Computed values

PBE predicts that tetragonal Cs2Cu2TiSe4 [P4_2/mcm] (at 1 GPa) (remark: doubtful) has a directional harmonic mean hole mass ⟨1/mh*⟩⁻¹ of 1.417 m_e.
revTPSS predicts that tetragonal BaPbSn2O6 [I4mm] (remark: doubtful) has a directional harmonic mean hole mass ⟨1/mh*⟩⁻¹ of 1.197 m_e.
PBE+D3(BJ) gives AlB3N3P [P3m1] a directional harmonic mean hole mass ⟨1/mh*⟩⁻¹ of 0.475 m_e.
r2SCAN predicts that rhombohedral HfGeSi4N8 [R3m] ((10-10)-plane biaxial strain: -3%) has a directional harmonic mean hole mass ⟨1/mh*⟩⁻¹ of 0.728 m_e.
PBE predicts that InAlO3 [R3c] (+1% biaxial strain in the (10-10) plane, other dimensions held) (remark: doubtful) has a directional harmonic mean hole mass ⟨1/mh*⟩⁻¹ of 2.597 m_e.
SCAN predicts that rhombohedral YLuO3 [R32] (remark: doubtful) has a directional harmonic mean hole mass ⟨1/mh*⟩⁻¹ of 2.007 m_e.
r2SCAN gives SnSiO4 [P2] (+1.5% uniaxial strain along [100]) a directional harmonic mean hole mass ⟨1/mh*⟩⁻¹ of 5.655 m_e.
LDA predicts that monoclinic GeSi2O6 [C2] (+0.8% axial strain in the [100] direction) (remark: doubtful) has a directional harmonic mean hole mass ⟨1/mh*⟩⁻¹ of 3.061 m_e.